RPBE//rev-vdW-DF2 gives the reaction CH3CH(CH3)OH* → CH3C(CH3)OH* + H* on Rh(111) precovered with 9.9 CO per nm² (1.01 nm² cell) (remark: the barrier may be too low, as DFT didn't follow the whole path; any barrier to entering the layer is left out) a transition-state energy relative to the gas-phase reactant of 1.82 eV.